Relaxed structures from a DFT study of interstitial Cu at the P core of the 30° Shockley partial in InP (F-43m)

They can include metastable forms and reference structures, such as a clean host or a free molecule. Learned potentials proposed many of the starting structures, and made any amorphous part.

The defect in the dipole's cell (CuIn288P288, charge +3), relaxed in r2SCAN:
577
Lattice="22.3452 -20.4671 0.9988 21.172 20.4671 -0.9253 0 0 16.707" pbc="T T T"
P 13.014 9.78 -0.4
P 27.518 9.775 -0.253
In 15.443 10.623 -0.277
In 29.911 10.641 -0.34
P 15.469 13.189 -0.259
P 17.904 6.383 -0.222
P 25.147 6.37 -0.187
In 20.322 7.222 -0.186
In 27.545 7.225 -0.245
P 20.291 9.777 -0.206
In 22.703 10.621 -0.201
P 22.703 13.177 -0.167
In 17.896 14.032 -0.18
In 25.109 14.025 -0.201
P 22.817 2.961 -0.097
In 17.981 3.832 -0.147
In 25.214 3.818 -0.12
P 17.962 16.594 -0.093
P 25.131 16.58 -0.121
In 20.389 17.459 -0.068
In 15.87 0.436 0.04
In 22.947 0.41 0.038
P 13.531 -0.485 0.142
In 20.707 -2.988 0.176
In 13.556 -3.04 0.293
In 27.997 -2.998 0.253
P 30.531 -7.241 0.4
P 32.973 -3.76 0.389
In 11.182 -6.571 0.481
In 32.951 -6.35 0.494
P 11.233 -4.056 0.49
P 8.743 -7.287 0.619
In 6.349 -3.022 0.732
In 35.416 -2.973 0.831
P 6.39 -0.457 0.863
In 4.058 0.454 0.984
P 42.938 -0.447 1.08
In 40.548 0.423 1.138
P 35.648 -0.421 1.232
P 4.408 2.989 1.241
In 6.856 3.819 1.296
P 6.93 6.375 1.421
In 35.962 3.919 1.502
P 35.978 6.455 1.549
P 9.987 -0.647 1.626
In 9.37 7.199 1.62
P 11.906 2.916 1.725
P 33.55 3.151 1.72
In 31.144 7.293 1.707
P 31.137 9.833 1.731
In 11.805 10.657 1.669
P 14.255 6.376 1.767
P 28.765 6.391 1.837
P 16.66 9.783 1.822
In 26.315 10.624 1.842
In 14.319 3.82 1.851
In 28.808 3.84 1.905
P 21.532 6.371 1.91
In 16.681 7.224 1.854
In 23.94 7.22 1.902
P 23.91 9.775 1.885
In 19.082 10.625 1.879
P 19.095 13.185 1.912
P 26.31 13.178 1.873
In 21.511 14.034 1.929
P 19.194 2.97 1.962
P 26.427 2.963 1.972
In 21.604 3.818 1.98
P 21.563 16.594 2.017
In 23.975 17.452 1.99
P 24.184 -0.45 2.125
P 31.313 -0.458 2.081
In 12.254 0.403 2.144
In 19.359 0.422 2.144
In 26.574 0.413 2.099
In 33.547 0.673 2.141
In 21.936 -16.623 2.236
P 16.958 -0.431 2.19
P 19.527 -17.488 2.28
P 22.007 -14.067 2.328
In 24.42 -13.214 2.329
In 21.999 -6.395 2.339
P 21.935 -3.842 2.268
In 17.11 -2.984 2.302
In 24.345 -3.001 2.278
In 17.214 -13.18 2.387
P 24.45 -10.658 2.371
P 17.208 -10.633 2.421
In 19.617 -9.79 2.37
In 26.87 -9.818 2.416
P 26.864 -7.258 2.392
P 19.589 -7.238 2.357
In 14.758 -6.404 2.446
P 14.715 -3.849 2.409
P 29.241 -3.846 2.373
In 31.663 -2.993 2.427
In 29.283 -6.41 2.468
In 9.97 -3.113 2.473
P 31.734 -10.695 2.566
In 12.379 -9.813 2.563
P 12.361 -7.266 2.607
P 34.168 -7.233 2.607
In 7.537 -6.442 2.715
In 36.604 -6.42 2.821
P 7.564 -3.889 2.772
In 7.835 0.402 2.783
P 36.661 -3.853 2.902
In 39.11 -3.023 3.002
P 2.956 -0.452 3.083
In 0.568 0.423 3.142
P 39.362 -0.468 3.217
In 37.001 0.412 3.294
P 8.178 2.908 3.344
P 37.116 2.976 3.552
P 10.601 6.304 3.727
In 34.781 7.283 3.656
In 10.631 3.724 3.76
In 32.345 4.004 3.814
P 32.352 6.52 3.799
In 13.023 7.209 3.838
P 13.016 9.781 3.776
In 29.929 10.657 3.833
In 27.555 7.24 3.928
P 27.53 9.792 3.922
In 15.444 10.628 3.902
P 15.462 13.194 3.922
P 15.538 2.965 3.976
P 30.022 2.981 3.986
In 17.966 3.814 4.034
P 17.897 6.37 3.954
P 25.158 6.375 3.988
In 20.316 7.218 3.991
P 20.293 9.776 3.969
In 22.706 10.628 3.975
P 22.718 13.188 4.008
In 17.889 14.03 4.002
In 25.128 14.044 3.974
P 22.824 2.964 4.076
In 25.219 3.822 4.055
P 17.945 16.592 4.096
P 25.189 16.608 4.052
In 20.369 17.452 4.115
P 27.739 -0.463 4.224
P 20.596 -0.441 4.219
In 15.673 0.42 4.24
In 22.988 0.415 4.208
In 30.099 0.421 4.165
P 23.118 -17.487 4.325
In 25.534 -16.631 4.321
In 18.344 -16.616 4.382
P 25.609 -14.075 4.435
In 20.8 -13.204 4.418
P 23.212 -7.245 4.436
In 18.384 -6.394 4.448
P 25.57 -3.851 4.387
P 18.326 -3.842 4.382
In 20.727 -2.992 4.352
In 27.985 -3.009 4.435
P 13.231 -0.439 4.368
P 18.392 -14.06 4.463
In 28.013 -13.217 4.464
P 28.097 -10.662 4.525
P 20.816 -10.648 4.458
In 16.008 -9.794 4.521
In 23.227 -9.8 4.451
P 15.981 -7.246 4.516
In 25.627 -6.406 4.463
In 13.482 -2.991 4.475
P 13.607 -10.649 4.617
In 30.526 -9.811 4.631
P 30.532 -7.239 4.576
P 32.986 -3.762 4.565
In 11.118 -6.357 4.669
In 32.955 -6.352 4.67
P 11.062 -3.764 4.687
P 8.739 -7.258 4.795
In 6.434 -3.012 4.899
In 35.445 -3.009 4.992
P 6.723 -0.439 4.977
In 4.269 0.397 5.12
P 42.875 -0.453 5.279
In 40.495 0.428 5.347
In 33.55 0.666 5.326
P 35.787 -0.469 5.384
P 4.418 2.957 5.401
In 6.85 3.728 5.354
P 6.954 6.365 5.587
In 35.975 3.917 5.654
P 35.981 6.454 5.731
In 9.41 7.218 5.78
In 11.815 10.664 5.845
P 11.861 2.884 5.937
P 33.572 3.128 5.859
P 14.246 6.355 5.948
In 31.141 7.301 5.908
P 31.136 9.839 5.914
In 14.298 3.792 6.041
P 28.762 6.396 6.013
In 16.675 7.212 6.03
P 16.658 9.773 5.997
In 26.313 10.621 6.018
P 19.2 2.97 6.135
In 28.802 3.845 6.059
P 21.534 6.372 6.084
In 23.942 7.22 6.074
P 23.908 9.774 6.06
In 19.081 10.619 6.055
P 19.099 13.179 6.085
P 26.304 13.175 6.055
In 21.514 14.033 6.102
P 31.44 -0.412 6.231
P 26.423 2.964 6.151
In 21.608 3.818 6.154
P 21.571 16.593 6.184
In 23.981 17.46 6.151
P 16.978 -0.44 6.287
P 24.17 -0.45 6.323
In 19.372 0.421 6.277
In 26.556 0.414 6.306
In 21.929 -16.619 6.422
P 19.517 -17.484 6.463
P 21.988 -14.063 6.505
In 24.39 -13.195 6.508
P 24.443 -10.643 6.546
P 19.587 -7.237 6.542
In 21.997 -6.395 6.522
P 14.717 -3.858 6.533
P 21.933 -3.842 6.455
P 29.258 -3.83 6.547
In 17.11 -2.992 6.457
In 24.342 -3 6.462
In 17.216 -13.18 6.565
P 17.208 -10.632 6.606
In 19.616 -9.789 6.552
In 26.857 -9.791 6.585
P 26.866 -7.236 6.564
In 14.765 -6.411 6.602
In 29.291 -6.397 6.644
In 31.679 -2.956 6.593
In 12.122 0.397 6.562
P 31.741 -10.684 6.741
In 12.379 -9.818 6.698
P 12.365 -7.272 6.695
P 34.168 -7.228 6.787
In 7.531 -6.452 6.902
In 9.926 -3.088 6.91
In 36.603 -6.412 7.006
P 7.531 -3.901 6.992
P 36.648 -3.844 7.101
In 39.093 -3.006 7.188
P 2.994 -0.442 7.183
In 7.655 0.423 7.214
In 0.602 0.428 7.266
P 39.282 -0.445 7.424
In 36.906 0.473 7.529
P 8.118 2.992 7.627
Cu 7.404 5.232 7.595
P 9.928 -0.601 7.741
P 37.1 3.015 7.739
In 34.769 7.297 7.832
P 10.597 6.319 7.915
In 10.622 3.737 7.974
In 32.354 3.912 7.97
P 32.365 6.455 7.968
In 13.029 7.215 8.016
P 13.019 9.786 7.954
In 29.911 10.645 8.012
P 17.905 6.383 8.131
In 27.546 7.226 8.108
P 20.292 9.778 8.147
P 27.518 9.778 8.1
In 15.449 10.627 8.077
P 15.471 13.191 8.095
P 15.57 2.97 8.151
P 30.003 3.001 8.156
In 17.983 3.832 8.206
In 25.214 3.819 8.233
P 25.147 6.371 8.166
In 20.324 7.223 8.168
In 22.705 10.623 8.152
P 22.705 13.18 8.187
In 17.899 14.034 8.174
In 25.11 14.029 8.153
P 25.132 16.587 8.235
In 30.187 0.465 8.29
P 22.816 2.962 8.256
P 17.964 16.596 8.26
In 20.39 17.46 8.286
P 20.546 -0.437 8.402
P 27.811 -0.446 8.385
In 15.87 0.436 8.393
In 22.947 0.41 8.392
P 23.145 -17.481 8.493
In 25.566 -16.62 8.498
In 20.708 -2.988 8.529
P 13.529 -0.484 8.496
In 18.341 -16.612 8.565
P 18.392 -14.057 8.644
P 25.595 -14.063 8.594
In 20.799 -13.201 8.604
P 20.82 -10.647 8.637
In 23.23 -9.796 8.635
P 23.219 -7.242 8.615
In 18.369 -6.389 8.628
In 25.633 -6.4 8.644
P 18.302 -3.835 8.561
P 25.582 -3.843 8.564
In 13.557 -3.04 8.646
In 27.997 -2.996 8.607
In 27.961 -13.135 8.654
P 28.098 -10.612 8.692
In 15.992 -9.789 8.699
P 15.961 -7.236 8.697
P 32.974 -3.757 8.742
P 13.58 -10.622 8.794
In 30.544 -9.806 8.815
P 30.533 -7.235 8.754
In 11.18 -6.562 8.831
In 32.954 -6.346 8.848
P 11.228 -4.044 8.837
P 8.742 -7.282 8.971
In 6.348 -3.011 9.086
In 35.418 -2.972 9.184
P 6.388 -0.437 9.228
In 4.041 0.439 9.347
P 42.942 -0.444 9.436
In 40.549 0.424 9.492
P 35.648 -0.42 9.586
P 4.377 2.978 9.61
P 6.955 6.347 9.718
In 6.821 3.724 9.802
In 35.962 3.919 9.855
P 35.978 6.455 9.903
P 9.98 -0.638 9.984
In 9.398 7.206 9.988
In 11.812 10.659 10.026
P 11.92 2.914 10.097
P 33.55 3.151 10.073
P 14.259 6.378 10.125
In 31.145 7.294 10.06
P 31.137 9.834 10.083
In 14.332 3.822 10.211
P 28.765 6.392 10.19
In 16.685 7.225 10.209
P 16.662 9.784 10.177
P 23.91 9.775 10.239
In 19.084 10.626 10.233
In 26.315 10.624 10.196
P 26.31 13.179 10.227
P 19.194 2.97 10.316
P 26.427 2.964 10.326
In 21.604 3.818 10.334
In 28.808 3.841 10.258
P 21.532 6.372 10.264
In 23.94 7.22 10.255
P 19.096 13.186 10.266
In 21.511 14.035 10.284
P 31.313 -0.458 10.434
P 21.564 16.594 10.372
In 23.976 17.452 10.35
P 16.957 -0.431 10.543
P 24.184 -0.449 10.48
In 12.256 0.398 10.502
In 19.358 0.422 10.497
In 26.574 0.414 10.452
In 33.548 0.673 10.494
P 19.53 -17.487 10.633
In 21.94 -16.623 10.593
P 21.935 -3.841 10.622
In 24.345 -2.999 10.635
P 21.996 -14.067 10.684
In 17.213 -13.18 10.744
In 24.402 -13.206 10.7
P 24.445 -10.652 10.725
In 19.616 -9.789 10.727
P 19.589 -7.237 10.711
P 26.861 -7.245 10.746
In 21.998 -6.393 10.696
P 29.242 -3.844 10.727
In 17.11 -2.984 10.655
P 17.208 -10.632 10.775
In 26.858 -9.799 10.784
In 14.758 -6.404 10.798
In 29.284 -6.407 10.825
P 14.715 -3.849 10.761
In 9.967 -3.11 10.826
In 31.664 -2.992 10.782
P 31.739 -10.691 10.925
In 12.379 -9.811 10.914
P 12.361 -7.263 10.955
P 34.169 -7.231 10.961
In 7.536 -6.44 11.067
P 7.561 -3.886 11.124
In 36.606 -6.418 11.175
In 7.837 0.391 11.169
P 36.662 -3.852 11.256
In 39.111 -3.022 11.356
P 2.959 -0.453 11.455
In 0.571 0.424 11.501
P 39.362 -0.467 11.571
In 37.001 0.413 11.647
P 8.169 2.886 11.794
P 37.116 2.977 11.905
In 34.78 7.284 12.01
In 10.627 3.724 12.121
P 10.602 6.304 12.095
P 13.016 9.78 12.133
In 32.345 4.005 12.167
P 32.352 6.52 12.152
In 13.023 7.208 12.196
In 29.929 10.655 12.185
P 15.542 2.964 12.336
P 30.021 2.981 12.339
P 17.897 6.37 12.311
P 25.157 6.375 12.342
In 20.316 7.218 12.346
In 27.555 7.239 12.281
P 20.292 9.776 12.323
P 27.53 9.791 12.275
In 15.443 10.628 12.257
In 22.705 10.627 12.329
P 15.462 13.194 12.276
In 25.127 14.04 12.33
P 22.823 2.964 12.43
In 17.968 3.814 12.39
In 25.219 3.822 12.408
P 22.717 13.186 12.362
In 17.889 14.03 12.356
P 25.19 16.603 12.409
In 30.099 0.421 12.518
P 17.945 16.591 12.45
In 20.368 17.452 12.47
P 27.739 -0.463 12.577
P 20.596 -0.441 12.572
In 15.673 0.419 12.595
In 22.988 0.415 12.562
P 23.117 -17.486 12.684
In 18.344 -16.615 12.735
In 25.532 -16.628 12.709
P 25.57 -3.852 12.743
P 18.325 -3.842 12.736
In 20.726 -2.992 12.706
P 13.232 -0.442 12.725
P 18.393 -14.059 12.819
P 25.626 -14.072 12.774
In 20.801 -13.204 12.782
In 28.043 -13.228 12.846
P 20.817 -10.648 12.813
In 23.228 -9.8 12.813
P 23.212 -7.245 12.792
In 18.383 -6.394 12.803
In 25.628 -6.407 12.825
In 13.483 -2.993 12.829
In 27.985 -3.009 12.79
P 28.101 -10.668 12.86
In 16.008 -9.793 12.875
P 15.981 -7.246 12.87
P 30.533 -7.238 12.93
P 32.986 -3.762 12.919
P 13.606 -10.648 12.969
In 30.527 -9.811 12.992
In 11.118 -6.361 13.02
In 32.955 -6.352 13.025
P 11.063 -3.769 13.036
P 8.738 -7.26 13.146
In 6.433 -3.018 13.258
In 35.445 -3.009 13.346
P 6.73 -0.456 13.352
In 4.287 0.413 13.485
P 42.874 -0.454 13.634
P 35.787 -0.469 13.737
In 40.494 0.429 13.702
In 33.549 0.666 13.68
P 4.446 2.969 13.765
In 6.882 3.803 13.845
P 6.943 6.366 13.921
In 35.975 3.918 14.007
P 35.981 6.455 14.085
In 9.375 7.2 14.147
P 33.571 3.129 14.212
In 11.805 10.659 14.201
P 11.857 2.881 14.295
P 14.241 6.354 14.307
In 31.14 7.301 14.262
P 31.135 9.838 14.267
In 14.291 3.79 14.397
In 28.802 3.845 14.412
P 21.534 6.371 14.438
P 28.761 6.395 14.367
In 16.67 7.211 14.385
In 23.941 7.218 14.428
P 16.657 9.772 14.351
P 23.907 9.772 14.414
In 19.079 10.619 14.409
In 26.312 10.617 14.371
P 19.098 13.179 14.439
P 26.303 13.169 14.409
P 19.2 2.97 14.49
P 26.423 2.963 14.504
In 21.609 3.818 14.508
In 21.514 14.033 14.455
P 21.573 16.593 14.537
In 23.984 17.464 14.505
P 16.978 -0.441 14.641
P 31.44 -0.413 14.584
In 19.372 0.421 14.631
P 24.17 -0.451 14.677
In 26.556 0.414 14.66
P 19.514 -17.484 14.817
In 21.925 -16.617 14.779
P 21.933 -3.843 14.809
In 17.109 -2.992 14.811
In 24.342 -3.001 14.818
P 22.008 -14.062 14.858
In 17.216 -13.179 14.92
In 24.422 -13.203 14.87
P 24.452 -10.649 14.899
In 19.617 -9.789 14.908
In 26.875 -9.816 14.948
P 26.871 -7.254 14.917
P 19.587 -7.237 14.896
In 21.997 -6.396 14.878
P 14.716 -3.859 14.888
P 29.258 -3.832 14.9
In 31.679 -2.958 14.947
In 12.114 0.392 14.919
P 17.208 -10.632 14.96
P 12.364 -7.275 15.047
In 14.763 -6.412 14.956
In 29.291 -6.399 15
P 31.736 -10.695 15.096
In 12.379 -9.819 15.051
P 34.167 -7.232 15.14
In 7.531 -6.461 15.256
P 7.534 -3.914 15.347
In 9.932 -3.111 15.265
In 36.601 -6.414 15.36
P 36.647 -3.845 15.455
In 39.092 -3.006 15.542
P 2.997 -0.438 15.536
In 0.604 0.427 15.619
In 7.686 0.43 15.579
P 39.28 -0.446 15.777
In 36.904 0.474 15.883
P 8.102 2.949 15.943
P 9.939 -0.637 16.09
P 37.098 3.015 16.092
In 34.768 7.297 16.186
In 10.573 3.738 16.307
In 32.353 3.911 16.324
P 10.581 6.315 16.266
P 32.364 6.455 16.322
In 13.007 7.208 16.37
P 15.568 2.969 16.504
P 30.003 3 16.509
In 30.187 0.464 16.643
P 27.81 -0.447 16.739
P 23.138 -17.484 16.847
In 25.559 -16.625 16.849
P 20.546 -0.437 16.756
In 18.339 -16.611 16.919
P 25.639 -14.068 16.948
P 25.584 -3.851 16.916
P 18.301 -3.835 16.915
P 18.398 -14.056 16.996
In 20.808 -13.203 16.954
In 28.065 -13.231 17.012
P 28.099 -10.669 17.045
P 20.825 -10.648 16.989
In 23.237 -9.802 16.987
P 23.221 -7.247 16.968
In 18.368 -6.389 16.981
In 25.639 -6.41 16.995
P 13.579 -10.622 17.148
In 15.991 -9.789 17.053
P 15.96 -7.236 17.051
In 30.523 -9.815 17.164
